orthorhombic PdNi₃Si₄ in Amm2 was studied in r2SCAN+rVV10, where its calculated E_g equals 0.00 eV. In experiments on YVO4 (I41/amd), the band gap is 3.8 eV. Within SCAN0, tetragonal YVO₄ in I4₁/amd is found to have a calculated E_g of 5.48 eV. Na2CdZnF6 in Fm-3m was studied in HSE06, where its calculated E_g equals 4.95 eV. L10 NiFe in P4/mmm ((110) biaxial strain, ε = +0.5%) was studied in HSE06 (remark: doubtful: it relaxed to a cell whose proportions differ from the given one's by over 8%), where its calculated E_g equals 0.00 eV. hexagonal LuHAt₂ in P6₃/mmc (P = 4 GPa) was studied in rVV10, where its calculated E_g equals 2.14 eV. Within HSE06, trigonal Na₂ThSb₂ in P3̄m1 is found to have a calculated E_g of 1.22 eV. monoclinic MoAu₅ in P2/m was studied in PBEsol, where its calculated E_g equals 0.00 eV. HfZrTiS6 in Cm (+2.4% uniaxial strain along [010]) was studied in DD-RSH-CAM, where its calculated E_g equals 1.44 eV.